double perovskite La2O6TiZn was studied in DFT-r2SCAN, where its bulk modulus B equals 163 GPa.
CeCuNi (space group C2/m) was studied in DFT-r2SCAN, where its bulk modulus B equals 66 GPa.